DFT results

monoclinic HfO2 (P21/c), Lu on Hf's site, net spin 1 μB at charge 0 and 0 μB at charge -1 by DD-r2SCAN (remark: the same atoms are lower as another defect; from an extrapolated curve; such values missed their lab check) -> Franck–Condon shift dFC in charge state 0, from the geometry of charge state -1 1.04 eV, electron–phonon coupling strength (Huang–Rhys factor) in charge state 0, from the geometry of charge state -1 32
beta-Si3N4 (P63/m, no. 176), (V_N + Si_N) complex, on N bonded to 3 Si at 1.74 Å on average and N bonded to 3 Si at 1.74 Å on average, magnetization 1 μB per cell at charge -1 and 0 μB per cell at charge -2 by DD-r2SCAN (remark: one charge is never the lowest (negative U); such values missed their lab check) -> Franck–Condon shift dFC in charge state -1, from the geometry of charge state -2 0.83 eV, electron–phonon coupling strength (Huang–Rhys factor) in charge state -1, from the geometry of charge state -2 17, effective mode energy in charge state -1, one-dimensional -1/-2 configuration coordinate 40 meV, Franck–Condon shift dFC in charge state -2, from the geometry of charge state -1 0.76 eV, electron–phonon coupling strength (Huang–Rhys factor) in charge state -2, from the geometry of charge state -1 16, effective mode energy in charge state -2, one-dimensional -1/-2 configuration coordinate 39 meV